Computed values

| Crystal | Symmetry | System | Theory | Remark | Result |
|---|---|---|---|---|---|
| double perovskite Ba<sub>2</sub>CaO<sub>6</sub>Te | - | Ba antisite on the Ca site | r²SCAN with HSE06 band edges | further charges may be stable | emission linewidth at 300 K for electron capture by the +1 charge state 0.77 eV |
| V5Mo4Ni | P4/mmm | - | r²SCAN + spin-orbit coupling | - | magnetocrystalline anisotropy K -0.054 MJ/m³; magnetocrystalline anisotropy energy -0.016 meV per magnetic atom |
| NaPuWMoO8 | I-4 | - | r2SCAN | - | cell volume per atom 13.2 Å³/atom |
| AuHfNbZr | No. 99 | - | r2SCAN | - | EFG V<sub>zz</sub> (Au) -27.7 ×10²¹ V/m²; η of the EFG at Au 0.00; size of the Au NMR quadrupolar coupling C<sub>Q</sub> 366 MHz; highest Au NQR frequency 183 MHz |
| CoMgMn<sub>3</sub>O<sub>8</sub> | No. 8 | - | r²SCAN+U | - | average QTAIM charge of Mg 1.76 e; average QTAIM charge of Co 1.41 e; average QTAIM charge of Mn 1.99 e; average QTAIM charge of O -1.14 e |
| BaIn<sub>2</sub>O<sub>4</sub> | No. 11 | Ba antisite on the In site, 2e site, x = 0.35, y = 0.25, z = 0.87, in the growth limit that most favours the defect | r²SCAN with HSE06 band edges | - | defect formation energy at the valence band maximum (q = 0) 2.49 eV; defect formation energy at the valence band maximum (q = -1) 3.65 eV |
| F<sub>6</sub>HgKTl | No. 149 | - | r2SCAN | - | EFG V<sub>zz</sub> (Hg) 11.4 ×10²¹ V/m²; η of the EFG at Hg 0.00; size of the Hg NMR quadrupolar coupling C<sub>Q</sub> 107 MHz; highest Hg NQR frequency 53.4 MHz |
| AgPd<sub>8</sub>Pt<sub>2</sub> | No. 12 | - | r²SCAN + spin-orbit coupling | - | m<sub>L</sub>(Pt) with the spin axis along [−0.27 0 1] 0.183 Bohr magnetons; orbital magnetic moment of platinum with spins along the b axis 0.164 Bohr magnetons |
| PtSrTi | No. 129 | - | r2SCAN | - | EFG V<sub>zz</sub> (Pt) -18.7 ×10²¹ V/m²; η of the EFG at Pt 0.00 |
| BaFeH<sub>6</sub>Rb | No. 216 | - | r2SCAN | - | size of the H NMR quadrupolar coupling C<sub>Q</sub> 0.059 MHz; highest H NQR frequency 0.045 MHz |
| CaLaB | Cmcm | - | r2SCAN | - | cohesive energy 4.25 eV per atom; density of states at the Fermi energy 0.80 per eV per atom; γ<sub>bare</sub> 5.64 mJ/(mol K²); density 3.74 g/cm^3 |
| C9H8OS | P212121 | - | r²SCAN+rVV10 | - | average QTAIM charge of C -0.08 e; average QTAIM charge of H 0.09 e |
| AlNaP<sub>2</sub>S<sub>6</sub> | No. 43 | - | r2SCAN | - | square root of the a-axis mean-square displacement of Na at 298 K 0.167 Å; √⟨u_b²⟩ of Na at 298 K 0.164 Å; rms displacement of Na along c at 298 K 0.157 Å; square root of the a-axis mean-square displacement of Al at 298 K 0.125 Å; √⟨u_b²⟩ of Al at 298 K 0.109 Å; rms displacement of Al along c at 298 K 0.098 Å |
| O<sub>5</sub>TaV | No. 14 | O vacancy, Wyckoff 4e, x = 0.01, y = 0.52, z = 0.26 | DD-RSH-CAM | further charges may be stable | (2+/1+) double donor level above the valence band 3.19 eV; (2+/1+) double donor level below the conduction band 1.94 eV |
| PdPtAuIn | Pmmm | - | r2SCAN | - | EFG V<sub>zz</sub> (Au) -15.5 ×10²¹ V/m²; η of the EFG at Au 0.46; size of the Au NMR quadrupolar coupling C<sub>Q</sub> 205 MHz; highest Au NQR frequency 106 MHz |
| Cd<sub>3</sub>Se<sub>4</sub>TeZn<sub>2</sub> | No. 44 | - | r²SCAN+rVV10 | - | root-mean-square displacement of Cd along one axis at 0 K 0.048 Å; root-mean-square displacement of Zn along one axis at 0 K 0.050 Å; root-mean-square displacement of Te along one axis at 0 K 0.043 Å; root-mean-square displacement of Se along one axis at 0 K 0.045 Å |